Simulation summary

r²SCAN predicts that CuTiV [P4/nmm] has a maximum sphere-projected spin moment of 1.11 μB. r²SCAN gives RbNa2AlH6 [R3] a m* of holes parallel to the (001) plane of 3.2 m_e and a hole effective mass along the c axis of 1.9 m_e. r²SCAN gives PdSn3 [Cmce] a real part of the dielectric function at 633 nm of -14 and an optical dielectric constant (imaginary part, 633 nm) of 35. r²SCAN predicts that AuGe2In3Yb3 [P-62m] has an unsigned quadrupole coupling constant (QCC) of Ge of 59.7 MHz and a highest NQR transition frequency for Ge of 9.95 MHz. r²SCAN predicts that ClCs2F5Re [I4mm] has an unsigned quadrupole coupling constant (QCC) of Re of 214 MHz, a highest NQR transition frequency for Re of 64.2 MHz, an EFG V_zz (Cl) of 12.6 ×10²¹ V/m², a Cl quadrupolar asymmetry parameter η_Q of 0.00, an unsigned quadrupole coupling constant (QCC) of Cl of 25.0 MHz and a highest NQR transition frequency for Cl of 12.5 MHz. r²SCAN gives AlGd2Ni2 [Immm] an elastic shear modulus of 34.5 GPa, a Young's modulus (Y) of 92.0 GPa, a Poisson's ratio σ of 0.33, a D_calc of 8.05 g/cm3, a B of 90.6 GPa and an elastic anisotropy (universal index) of 0.54. r²SCAN predicts that Al2ZnZr2 [C2/m] has a reflectance at 450 nm of 44 %, a reflectance at 550 nm of 47 %, a reflectance at 633 nm of 50 % and a reflectance at 650 nm of 51 %. r2SCAN shifted to the HSE06 gap gives AsCaClO2 [P2_1/m] a lowest photon energy with direct absorption coefficient α_dir ≥ 1 μm⁻¹ of 5.43 eV, a theoretical energy difference ΔE (absorption onset minus band gap) of 0.64 eV, a lowest photon energy with direct absorption coefficient α_dir ≥ 10 μm⁻¹ of 5.62 eV, a direct absorption coefficient at 589 nm of 0.00 per μm and a maximum theoretical PV efficiency for a 0.5-micrometer-thick absorber (direct absorption only) of 0.0 %. r²SCAN predicts that Cu2IrY2 [C2/c] has a ratio of absorption cross-section to particle volume for a small sphere suspended in water at wavelengths of 400 to 700 nm of 15 μm²/μm³ and a ratio of absorption cross-section to particle volume for a small sphere suspended in water at wavelengths of 700 to 1350 nm of 6.1 μm²/μm³. r2SCAN+rVV10 predicts that C12H12Br2N8 [C2/c] has an electron effective mass in a direction tilted 6 degrees from the a axis of 5.0 m_e, an effective electron mass in the b direction of 12 m_e and a m_e* (6° from c*) of 18 m_e. r²SCAN predicts that ordered Sc5As1.5P1.5 [P-62m] has a maximum ρλ over the transport axes of 28.6 ×10⁻¹⁶ Ω m². r2SCAN+rVV10 gives Y2Se [Cmcm] a real part of the dielectric function at 633 nm of 2.6 and an optical dielectric constant (imaginary part, 633 nm) of 11.